DFT results

thorium monocarbide, (001)-oriented film, ca. 8 Å thick, outermost thorium exchanged for zirconium by HSE06 -> work function Φ 4.4 eV
ordered W0.5Mo0.5C [Imm2] by PET-MAD-S 1.6 (machine-learned potential) -> ΔHf -0.2 eV per atom